First-principles data

interstitially incorporated Sc in amorphous Si2N2O, charge +1, mean over cells by PBEsol on r2SCAN geometries (remark: not checked against measurements; a learned potential made the glass; a lower path may be missing; the guest binds to a flaw of the glass in some cells; the glass settles at the lowest site, which raises the barrier) => migration barrier over 10 Å from the lowest-energy site 3.56 eV
gas-phase ligand exchange ScCp2Cl + AlH3 → ScHCpCl + AlH2Cp by PBE0-D3(BJ)//ωB97X-D3(BJ) (remark: not checked against measurements) => H(products) − H(reactants) at 298 K 129.3 kJ/mol
the reaction MoH2Cp2* + H* → MoHCp2* + H2* on Mo(111) by rev-vdW-DF2 (remark: this method puts whole depositions too far uphill; an adsorbate's ring lies on the surface, and has nearly left its metal) => energy of reaction with all species adsorbed separately 0.94 eV
zinc-blende InP (space group F-43m), P on In's site next to a vacancy of In, charge -1, Cs symmetry, local vibrational mode: the 10th highest of 10 found about its light atoms, in a phonon gap by r2SCAN meta-GGA (remark: its lab check passed, but had no case like this; further local modes may be missing) => harm. freq. 187 cm⁻¹
clean Ta(110), surface Ta atom (bonded to 10 Ta, and to O of the adsorbate; level with the adsorbate-free surface's top heavy atom; one of 4 alike) beside intact adsorbed Mo(CO)6, coverage 0.81 per nm² by r2SCAN+rVV10 => minimum bond distance r_min(Ta–Ta) 2.79 angstrom, largest bonded Ta–Ta distance 3.38 angstrom, interatomic distance of the Ta-O bond (substrate to adsorbate) 2.23 angstrom
amorphous In-Ga-Zn oxide (In:Ga:Zn = 2:3:1), O atom (of a hydroxyl; neighbours Ga at 1.89 Å (which has 5 O), In at 2.10 Å (6 O), Zn at 2.27 Å (5 O); H at 0.990 Å; 0.99 Å from the defect) at interstitial H (charge +1; as a hydroxyl; nearest metals Ga at 2.4 Å, Ga at 2.5 Å, Ga at 2.6 Å, In at 2.8 Å and Zn at 2.8 Å), 1 eV broadening, energy scale calibrated to ZnO's measured peak by r2SCAN with a full core hole (remark: such values missed their lab check; a learned potential made the glass) => rising-edge energy at 0.25 Mb in the O K-edge absorption spectrum 533.88 eV, centroid energy of the O K-edge absorption spectrum between 528 and 548 eV 540.05 eV, position of the 1st of 2 absorption peaks at the O K edge 536.4 eV, O K-edge absorption peak energy (2nd of 2 peaks) 539.8 eV
Pt at the coincidence-lattice interface between Cu(111) and Si-terminated 3C-SiC(111), one solute atom per 0.72 nm², matched at 13:9 surface cells, rotated by 13.9°, SiC strained by -1.4% and -1.4% by r2SCAN meta-GGA (remark: this method missed its lab check; an idealized interface, with no sites tried inside the SiC; the conductor would break within itself first; includes a transfer of charge that parted faces wouldn't have) => ΔW_sep per solute atom (Rice-Wang), solute on the SiC fracture surface, negative for embrittlement -0.14 eV, ΔW_sep (solute on the SiC fracture surface) -0.03 J m-2
hafnium diboride (space group P6/mmm), F at an interstitial site (F_{i}), most stable site, F next to 3 Hf and 8 B, F taken from HF with release of H2 by RPBE on rescaled r2SCAN geometries (remark: not checked against measurements) => solution energy without ZPE correction 6.30 eV, solution energy including r2SCAN zero-point energy 6.29 eV
C (space group Fd-3m), Ge on C's site next to O on C's site, charge -1, spin 1/2, about C1 symmetry, nucleus: C with 1 O at 1.31 Å and 3 C at 1.50 to 1.53 Å, 3.03 Å from the atom with the most spin by r2SCAN on HSE06 geometries (remark: in a test radical the isotropic part was over 25% off the all-electron value) => isotropic ¹³C hyperfine coupling constant 29.6 MHz, ¹³C anisotropic hyperfine parameter b (A∥ = a + 2b) 4.80 MHz
wurtzite ZnO (space group P63mc), P on O's site, charge 0, Cs symmetry, local vibrational mode: the 2nd highest of 3, in a phonon gap by r2SCAN meta-GGA (remark: its lab check passed, but had no case like this; may depend on the cell's size and k-points) => harm. freq. 333 cm⁻¹
SiH2F2 adsorbed on the Si-terminated HfSi(210) surface (b < c < a) by detailed balance with unit sticking on rev-vdW-DF2 (remark: this method missed its lab check on binding energies; some starts fell apart, so it may be short-lived) => log10 of the thermal desorption rate constant k_des in s⁻¹ at 200 °C 3.1, log10 of the thermal desorption rate constant k_des in s⁻¹ at 300 °C 5.5, log10 of the thermal desorption rate constant k_des in s⁻¹ at 400 °C 7.1
(111) surface of germanium with one F atop every top-layer Ge atom, etch step Cl2(g) → Cl (on a further Ge) + Cl (on a further Ge), with the surface's Ge-Ge and Ge-Ge parted, and Ge-F formed (the first reaction of Cl2 near the Ge-Ge back bond of (*Ge)GeF3; once the site has reacted with 2 F2), 1.25 nm² cell by HSE06-D3(BJ)//r2SCAN+rVV10 (remark: not checked against measurements; an adsorbed atom starts beneath the surface) => energy of adsorption before the reaction step (negative if bound) -0.16 eV